Computed values

Compound & Space group & Case & Functional & Result & experiment \\
\hline
defect chalcopyrite cadmium indium telluride & - & -0.8% uniaxial strain along [001] & DFT (PBEsol) & orientationally averaged effective hole mass (harmonic average) 0.170 m0; strain energy E_s 0.166 meV atom⁻¹; longitudinal stress in uniaxial tension (+) or compression (−) -0.189 GPa & - \\
Cs₂SiCl₂F₄ & I4/mmm & +1% biaxial strain in the (110) plane & r2SCAN meta-GGA & orientationally averaged effective hole mass (harmonic average) 2.288 m0; strain energy E_s -0.020 meV atom⁻¹; mean in-plane stress σ_∥ (positive = tensile) 0.195 GPa & - \\
orthorhombic lithium selenoindate & - & -3% biaxial strain in the (010) plane, other dimensions held & DFT (PBEsol) & orientationally averaged effective hole mass (harmonic average) 0.458 m0; strain energy E_s 12.36 meV atom⁻¹; mean in-plane stress σ_∥ (positive = tensile) -2.586 GPa & - \\
rutile TiO2 & P42/mnm & +1.5% shear strain between [100] and [001] & DFT (PBEsol) & orientationally averaged effective hole mass (harmonic average) 2.952 m0; strain energy E_s 0.873 meV atom⁻¹; shear stress σ_s 1.795 GPa & unstrained TiO2 (anatase, I41/amd): hole mass = 0.8 m_e \\
AgSbOS & P3m1 & - & r2SCAN meta-GGA & orientationally averaged effective hole mass (harmonic average) 0.807 m0 & - \\
Pb₃ZrHf₂O₉ & Cmm2 & - & DFT (PBE) & orientationally averaged effective hole mass (harmonic average) 0.627 m0 & - \\
YScAlN3 & Imm2 & +2.4% uniaxial strain along [001] & DFT (PBEsol) & orientationally averaged effective hole mass (harmonic average) 0.389 m0; strain energy E_s 7.073 meV atom⁻¹; longitudinal stress in uniaxial tension (+) or compression (−) 8.224 GPa & - \\
ordered AlIn₀.₅Ga₀.₅O₃ & R3 & -1% biaxial strain in the (0001) plane & DFT (PBE) & orientationally averaged effective hole mass (harmonic average) 1.701 m0; strain energy E_s 3.139 meV atom⁻¹; mean in-plane stress σ_∥ (positive = tensile) -4.753 GPa & - \\